Simulation summary

RhH(CO)3 + SiHCl3 → RhH2(SiCl3)(CO)3 (gas phase, oxidative addition)
functional: ωB97M-V//ωB97X-D3(BJ)
Eckart tunneling factor at the highest transition state (100 °C): 1
Eckart tunneling factor at the highest transition state (200 °C): 1
Eckart tunneling factor at the highest transition state (300 °C): 1
Eckart tunneling factor at the highest transition state (400 °C): 1

gas-phase reaction InHCl2 + H2 → InH2Cl + HCl
functional: ωB97M-V//ωB97X-D3(BJ)
Eckart tunneling factor at the highest transition state (100 °C): 2.4
Eckart tunneling factor at the highest transition state (200 °C): 1.7
Eckart tunneling factor at the highest transition state (300 °C): 1.4
Eckart tunneling factor at the highest transition state (400 °C): 1.3

gas-phase reaction MoO2(OH)Br + H2O → MoO2(OH)2 + HBr
functional: ωB97M-V//ωB97X-D3(BJ)
Eckart tunneling factor at the highest transition state (100 °C): 1.4
Eckart tunneling factor at the highest transition state (200 °C): 1.3
Eckart tunneling factor at the highest transition state (300 °C): 1.2
Eckart tunneling factor at the highest transition state (400 °C): 1.1

gas-phase ligand exchange Ru(EtCp)(dmpd) + AlCl3 → Ru(dmpd)Cl + Al(EtCp)Cl2, dmpd: 2,4-dimethylpentadienyl
functional: ωB97M-V//ωB97X-D3(BJ)
Eckart tunneling factor at the highest transition state (100 °C): 1
Eckart tunneling factor at the highest transition state (200 °C): 1
Eckart tunneling factor at the highest transition state (300 °C): 1
Eckart tunneling factor at the highest transition state (400 °C): 1

the gas-phase insertion SiH(N(CH3)2)3 + SiCl2 → CH3N(CH3)Si(N(CH3)2)(SiHCl2)N(CH3)CH3
functional: ωB97M-V//ωB97X-D3(BJ)
Eckart tunneling factor at the highest transition state (100 °C): 1
Eckart tunneling factor at the highest transition state (200 °C): 1
Eckart tunneling factor at the highest transition state (300 °C): 1
Eckart tunneling factor at the highest transition state (400 °C): 1

Ir(CH2CHCH2)(CO)2 + CH4 → IrH(CH2CHCH2)(CH3)(CO)2 (gas phase, oxidative addition)
functional: ωB97M-V//ωB97X-D3(BJ)
Eckart tunneling factor at the highest transition state (100 °C): 1.8
Eckart tunneling factor at the highest transition state (200 °C): 1.4
Eckart tunneling factor at the highest transition state (300 °C): 1.3
Eckart tunneling factor at the highest transition state (400 °C): 1.2

exchange reaction TaHI4(g) + AlH3(g) → TaH2I3(g) + AlH2I(g)
functional: ωB97M-V//ωB97X-D3(BJ)
Eckart tunneling factor at the highest transition state (100 °C): 1
Eckart tunneling factor at the highest transition state (200 °C): 1
Eckart tunneling factor at the highest transition state (300 °C): 1
Eckart tunneling factor at the highest transition state (400 °C): 1

the gas-phase ligand exchange Rh(Me-amd)(CO)2 + AlCl3 → RhCl(CO)2 + Al(Me-amd)Cl2, Me-amd: N,N'-dimethylacetamidinate
functional: ωB97M-V//ωB97X-D3(BJ)
Eckart tunneling factor at the highest transition state (100 °C): 1
Eckart tunneling factor at the highest transition state (200 °C): 1
Eckart tunneling factor at the highest transition state (300 °C): 1
Eckart tunneling factor at the highest transition state (400 °C): 1

gas-phase reaction ZrCl4 + PH3 → Zr(PH2)Cl3 + HCl
functional: ωB97M-V//ωB97X-D3(BJ)
Eckart tunneling factor at the highest transition state (100 °C): 1.2
Eckart tunneling factor at the highest transition state (200 °C): 1.1
Eckart tunneling factor at the highest transition state (300 °C): 1.1
Eckart tunneling factor at the highest transition state (400 °C): 1.1

Co(tmeda)Cl2 + OH → Co(CH3N(CH3)CH2CHN(CH3)CH3)Cl2 + H2O (gas-phase abstraction), tmeda: tetramethylethylenediamine
functional: ωB97M-V//ωB97X-D3(BJ)
remark: spin-contaminated
Eckart tunneling factor at the highest transition state (100 °C): 1.7
Eckart tunneling factor at the highest transition state (200 °C): 1.4
Eckart tunneling factor at the highest transition state (300 °C): 1.3
Eckart tunneling factor at the highest transition state (400 °C): 1.2

gas-phase reaction SiHCl3 + PH3 → PH2SiHCl2 + HCl
functional: ωB97M-V//ωB97X-D3(BJ)
Eckart tunneling factor at the highest transition state (100 °C): 1.9
Eckart tunneling factor at the highest transition state (200 °C): 1.5
Eckart tunneling factor at the highest transition state (300 °C): 1.3
Eckart tunneling factor at the highest transition state (400 °C): 1.2

gas-phase abstraction Pt(CH3)2(cod) + O → Pt(cyclo[CH2CH2CHCHCH2CHCHCH])(CH3)2 + OH, cod: 1,5-cyclooctadiene
functional: ωB97M-V//ωB97X-D3(BJ)
Eckart tunneling factor at the highest transition state (100 °C): 1
Eckart tunneling factor at the highest transition state (200 °C): 1
Eckart tunneling factor at the highest transition state (300 °C): 1
Eckart tunneling factor at the highest transition state (400 °C): 1

gas-phase silylation reaction ReCl5 + Si2H6 → Re(SiH3)Cl4 + SiH3Cl
functional: ωB97M-V//ωB97X-D3(BJ) (ωB97X-V for some structures)
Eckart tunneling factor at the highest transition state (100 °C): 1.1
Eckart tunneling factor at the highest transition state (200 °C): 1
Eckart tunneling factor at the highest transition state (300 °C): 1
Eckart tunneling factor at the highest transition state (400 °C): 1

gas-phase addition reaction between Mo((CH3)3CN)2(N(CH3)2)2 and CH3OH that gives Mo((CH3)3CNH)((CH3)3CN)(N(CH3)2)2(CH3O)
functional: ωB97M-V//ωB97X-D3(BJ)
Eckart tunneling factor at the highest transition state (100 °C): 3.3
Eckart tunneling factor at the highest transition state (200 °C): 2
Eckart tunneling factor at the highest transition state (300 °C): 1.6
Eckart tunneling factor at the highest transition state (400 °C): 1.4

gas-phase abstraction Ni(tmeda)Cl2 + F → Ni(CH3N(CH2)CH2CH2N(CH3)CH3)Cl2 + HF, tmeda: tetramethylethylenediamine
functional: ωB97M-V//ωB97X-D3(BJ)
remark: spin-contaminated
Eckart tunneling factor at the highest transition state (100 °C): 1
Eckart tunneling factor at the highest transition state (200 °C): 1
Eckart tunneling factor at the highest transition state (300 °C): 1
Eckart tunneling factor at the highest transition state (400 °C): 1

gas-phase oxidative addition Pt(CH3)2(cod) + H2S → PtH(CH3)2(cod)(SH), cod: 1,5-cyclooctadiene
functional: ωB97M-V//ωB97X-D3(BJ)
Eckart tunneling factor at the highest transition state (100 °C): 1.1
Eckart tunneling factor at the highest transition state (200 °C): 1
Eckart tunneling factor at the highest transition state (300 °C): 1
Eckart tunneling factor at the highest transition state (400 °C): 1

gas-phase reaction Mo(OH)2Cl2 + H2O → Mo(OH)3Cl + HCl
functional: ωB97M-V//ωB97X-D3(BJ)
Eckart tunneling factor at the highest transition state (100 °C): 1
Eckart tunneling factor at the highest transition state (200 °C): 1
Eckart tunneling factor at the highest transition state (300 °C): 1
Eckart tunneling factor at the highest transition state (400 °C): 1

gas-phase ligand exchange Ni(Me-amd)2 + SiH2Cl2 → Ni(Me-amd)Cl + SiH2ClN(C(CH3)(NCH3))(CH3), Me-amd: N,N'-dimethylacetamidinate
functional: ωB97M-V//ωB97X-D3(BJ)
remark: spin-contaminated
Eckart tunneling factor at the highest transition state (100 °C, singlet path): 1
Eckart tunneling factor at the highest transition state (200 °C, singlet path): 1
Eckart tunneling factor at the highest transition state (300 °C, singlet path): 1
Eckart tunneling factor at the highest transition state (400 °C, singlet path): 1

gas-phase oxidative addition Cu(hfac) + H2O → CuH(hfac)(OH), hfac: hexafluoroacetylacetonate
functional: ωB97M-V//ωB97X-D3(BJ)
Eckart tunneling factor at the highest transition state (100 °C): 1
Eckart tunneling factor at the highest transition state (200 °C): 1
Eckart tunneling factor at the highest transition state (300 °C): 1
Eckart tunneling factor at the highest transition state (400 °C): 1

exchange reaction Sn(C2H5)(CH3)3(g) + Zn(C2H5)2(g) → Sn(C2H5)2(CH3)2(g) + Zn(C2H5)(CH3)(g)
functional: ωB97M-V//ωB97X-D3(BJ)
Eckart tunneling factor at the highest transition state (100 °C): 1
Eckart tunneling factor at the highest transition state (200 °C): 1
Eckart tunneling factor at the highest transition state (300 °C): 1
Eckart tunneling factor at the highest transition state (400 °C): 1

the gas-phase abstraction Rh(EtCp)(CO)2 + CH3 → Rh(cyclo[C(CH2CH2)CHCHCHCH])(CO)2 + CH4
functional: ωB97M-V//ωB97X-D3(BJ)
Eckart tunneling factor at the highest transition state (100 °C): 15
Eckart tunneling factor at the highest transition state (200 °C): 4.7
Eckart tunneling factor at the highest transition state (300 °C): 2.7
Eckart tunneling factor at the highest transition state (400 °C): 2.1

exchange reaction SnCl2(g) + GeH4(g) → SnHCl(g) + GeH3Cl(g)
functional: ωB97M-V//ωB97X-D3(BJ)
Eckart tunneling factor at the highest transition state (100 °C): 1.1
Eckart tunneling factor at the highest transition state (200 °C): 1
Eckart tunneling factor at the highest transition state (300 °C): 1
Eckart tunneling factor at the highest transition state (400 °C): 1

the gas-phase ligand exchange HfF4 + BCl3 → HfClF3 + BCl2F
functional: ωB97M-V//ωB97X-D3(BJ)
Eckart tunneling factor at the highest transition state (100 °C): 1
Eckart tunneling factor at the highest transition state (200 °C): 1
Eckart tunneling factor at the highest transition state (300 °C): 1
Eckart tunneling factor at the highest transition state (400 °C): 1

gas-phase protolysis TiCpCl3 + HBr → TiCpBrCl2 + HCl
functional: ωB97M-V//ωB97X-D3(BJ)
Eckart tunneling factor at the highest transition state (100 °C): 1.1
Eckart tunneling factor at the highest transition state (200 °C): 1
Eckart tunneling factor at the highest transition state (300 °C): 1
Eckart tunneling factor at the highest transition state (400 °C): 1

the gas-phase protolysis TiH(CH3)Cp2 + H2 → TiH2Cp2 + CH4
functional: ωB97M-V//ωB97X-D3(BJ)
Eckart tunneling factor at the highest transition state (100 °C): 1.7
Eckart tunneling factor at the highest transition state (200 °C): 1.4
Eckart tunneling factor at the highest transition state (300 °C): 1.2
Eckart tunneling factor at the highest transition state (400 °C): 1.2

gas-phase reaction SiH3N(CH3)2 + CH3CH2OH → SiH2(N(CH3)2)(OCH2CH3) + H2
functional: ωB97M-V//ωB97X-D3(BJ)
Eckart tunneling factor at the highest transition state (100 °C): 2.8
Eckart tunneling factor at the highest transition state (200 °C): 1.8
Eckart tunneling factor at the highest transition state (300 °C): 1.5
Eckart tunneling factor at the highest transition state (400 °C): 1.3

gas-phase abstraction from Ga(C2H5)3 by atomic bromine to form Ga(CH3CH)(C2H5)2 and HBr
functional: ωB97M-V//ωB97X-D3(BJ)
Eckart tunneling factor at the highest transition state (100 °C): 1
Eckart tunneling factor at the highest transition state (200 °C): 1
Eckart tunneling factor at the highest transition state (300 °C): 1
Eckart tunneling factor at the highest transition state (400 °C): 1

gas-phase reaction Ga(CH3)I2 + HI → GaI3 + CH4
functional: ωB97M-V//ωB97X-D3(BJ)
Eckart tunneling factor at the highest transition state (100 °C): 2.4
Eckart tunneling factor at the highest transition state (200 °C): 1.7
Eckart tunneling factor at the highest transition state (300 °C): 1.4
Eckart tunneling factor at the highest transition state (400 °C): 1.3

exchange reaction TiH(CH3)Cl2(g) + SiH4(g) → TiH2(CH3)Cl(g) + SiH3Cl(g)
functional: ωB97M-V//ωB97X-D3(BJ)
Eckart tunneling factor at the highest transition state (100 °C): 1
Eckart tunneling factor at the highest transition state (200 °C): 1
Eckart tunneling factor at the highest transition state (300 °C): 1
Eckart tunneling factor at the highest transition state (400 °C): 1

gas-phase reaction BCl3 + CH3CH2OH → BCl2OCH2CH3 + HCl
functional: ωB97M-V//ωB97X-D3(BJ)
Eckart tunneling factor at the highest transition state (100 °C): 2
Eckart tunneling factor at the highest transition state (200 °C): 1.5
Eckart tunneling factor at the highest transition state (300 °C): 1.3
Eckart tunneling factor at the highest transition state (400 °C): 1.2

gas-phase abstraction Ru(EtCp)2 + F → Ru(cyclo[C(CHCH3)CHCHCHCH])(EtCp) + HF
functional: ωB97M-V//ωB97X-D3(BJ)
Eckart tunneling factor at the highest transition state (100 °C): 1
Eckart tunneling factor at the highest transition state (200 °C): 1
Eckart tunneling factor at the highest transition state (300 °C): 1
Eckart tunneling factor at the highest transition state (400 °C): 1

gas-phase addition Mo((CH3)3CN)2Cl2 + CH3OH → Mo((CH3)3CNH)((CH3)3CN)(CH3O)Cl2
functional: ωB97M-V//ωB97X-D3(BJ)
Eckart tunneling factor at the highest transition state (100 °C): 4.5
Eckart tunneling factor at the highest transition state (200 °C): 2.4
Eckart tunneling factor at the highest transition state (300 °C): 1.8
Eckart tunneling factor at the highest transition state (400 °C): 1.5